{"compound": "monoclinic cobalt vanadium telluride Co2VTe3", "space_group": "P21/m", "method": "r²SCAN+rVV10", "avg. Bader charge (Co) [e]": -0.09, "avg. Bader charge (V) [e]": 1.11, "avg. Bader charge (Te) [e]": -0.31}
{"compound": "monoclinic cobalt ruthenium phosphide CoRuP4", "space_group": "P2/m", "method": "DFT (r2SCAN)", "avg. Bader charge (Co) [e]": 0.25, "avg. Bader charge (Ru) [e]": 0.17, "avg. Bader charge (P) [e]": -0.10}
{"compound": "tetragonal intermetallic Mg2InSn2", "space_group": "P4/mbm", "method": "DFT (r2SCAN)", "avg. Bader charge (Mg) [e]": 1.50, "avg. Bader charge (In) [e]": 0.08, "avg. Bader charge (Sn) [e]": -1.54}
{"compound": "tetragonal calcium ruthenium boride Ca2Ru7B8", "space_group": "P42/m", "method": "DFT (r2SCAN)", "avg. Bader charge (Ca) [e]": 1.43, "avg. Bader charge (Ru) [e]": -0.17, "avg. Bader charge (B) [e]": -0.21}
{"compound": "Ac2MgGeO6", "space_group": "P4/mmm", "method": "DFT (r2SCAN)", "avg. Bader charge (Mg) [e]": 1.75, "avg. Bader charge (Ac) [e]": 2.28, "avg. Bader charge (Ge) [e]": 2.51, "avg. Bader charge (O) [e]": -1.47}
{"compound": "KLi2UCl6", "space_group": "C2/c", "method": "r²SCAN+U", "avg. Bader charge (K) [e]": 0.87, "avg. Bader charge (Li) [e]": 0.91, "avg. Bader charge (U) [e]": 2.14, "avg. Bader charge (Cl) [e]": -0.80}
{"compound": "TaAt4", "space_group": "C2/m", "method": "r²SCAN+rVV10", "avg. Bader charge (Ta) [e]": 1.42, "avg. Bader charge (At) [e]": -0.35}
{"compound": "orthorhombic intermetallic YbRhCu", "space_group": "Imma", "method": "DFT (r2SCAN)", "avg. Bader charge (Yb) [e]": 1.33, "avg. Bader charge (Rh) [e]": -1.01, "avg. Bader charge (Cu) [e]": -0.31}